Calculated properties

- low-density amorphous InGaZnO4 (4.75 g/cm³), O atom (bonded to 1 In, 1 Ga and 1 Zn; 3.71 Å from the defect) at an O vacancy holding one H (charge -1; as H on metal; the missing O was bonded to 2 In, 1 Ga and 1 Zn; nearest metals Zn at 2.1 Å, Ga at 2.2 Å, In at 2.6 Å, Ga at 3.2 Å and In at 3.2 Å): LAK on r2SCAN geometries (remark: such values missed their lab check; a learned potential made the glass; it may ionize in a larger cell; metals trap two of the electrons, and in HSE06 such forms are almost never as stable as charge +1; includes a lasting rearrangement of the glass) quadrupole coupling C_Q of ¹⁷O 4.53 MHz